Calculated properties

Formula & Space group & System & Functional & Remark & Result \\
\hline
NiSiO$_3$ (nickel metasilicate) & No. 15 & - & HSE06 hybrid DFT & - & a-axis lattice constant 10.01 Å; cell length b 8.814 Å; cell length c 5.307 Å \\
intermetallic FePtPdCu & No. 119 & Al replacing Pt, 1 in 8 & PBEsol+DMFT & - & maximum long-time d-shell magnetic moment in the paramagnetic phase 2.855 μB; maximum equal-time d-shell moment 2.988 μB \\
yttrium gallium nitride (Y$_3$GaN) & No. 166 & Al replacing Ga, 1 in 7 & DFT-LDA & - & density of electronic states g(E) within roughly 0.4 eV on either side of the Fermi level 0.370 states/eV per atom \\
zirconium tantalum antimonide (Zr$_5$TaSb$_2$) & No. 15 & Pb replacing Sb, 1 in 8 & r2SCAN meta-GGA & - & substitution energy 1.20 eV \\
Mg$_2$Pb$_2$Se$_3$Te & No. 1 & neutral Mg monovacancy (next to 5 Se and 1 Te), 32-atom cell, from the pure elements & PET-MAD-S 1.6 (machine-learned potential) & - & formation energy 2.67 eV \\
tantalum tungsten carbide (Ta$_3$W$_2$C$_5$) & No. 71 & - & HSE06 hybrid DFT & doubtful: it includes the strain energy of another functional's geometry & formation energy from the elements -0.32 eV/atom \\
rhodium bismuth phosphide (Rh$_9$BiP$_5$) & No. 1 & middle pair & r2SCAN meta-GGA & doubtful: it includes the strain energy of another functional's geometry & E$_{int}$ of the pair (< 0 for attraction) 0.539 eV \\
CaCu$_2$GeS$_4$ & No. 121 & - & PET-OMat-S+D3(BJ) (machine-learned potential) & - & cell volume per atom 19.7 Å^3/atom \\
Ca2Mg6Y & P6/mmm & - & PET-OMat-S (machine-learned potential) & - & K$_0$ 30 GPa \\
Zr2MoGe2 & P4/mbm & - & r2SCAN meta-GGA & - & cell volume per atom 17.9 Å^3/atom \\
calcium zirconium lead oxide (Ca$_2$ZrPbO$_6$) & No. 146 & neutral Pb-on-Ca antisite defect (site 1 of 2), 40-atom cell & HSE06 hybrid DFT & - & mean outward NN displacement Δr around the defect 0.088 Å; maximum atomic displacement in the host lattice 0.170 Å \\
niobium rhodium phosphide (NbRhP) & No. 62 & neutral P monovacancy, 24-atom cell & DFT (PBEsol) & - & density of electronic states g(E) within roughly 0.4 eV on either side of the Fermi level 0.583 states/eV per atom \\
intermetallic Ti$_2$Ru$_4$PtAl$_3$ & No. 8 & Zn replacing Al (next to 3 Al, 8 Ru and 3 Ti), 1 in 9 & HSE06 hybrid DFT & - & substitution energy 2.10 eV \\
Ba3Fe3Si2TaO14 & P321 & neutral Si interstitial, 46-atom cell, from the pure elements & DFT (PBEsol) & not the ground state & formation energy -2.10 eV \\
tungsten ruthenium germanide (WRuGe$_2$) & No. 225 & neutral W-on-Ru antisite defect, 32-atom cell, from the pure elements & r2SCAN+SOC & - & formation energy 0.26 eV \\
Ti3IrCo2 & P4/mmm & - & MACE-MPA-0 (machine-learned potential) & doubtful: it relaxed to a cell whose proportions differ from the given one's by over 8% & formation energy from the elements -0.54 eV/atom \\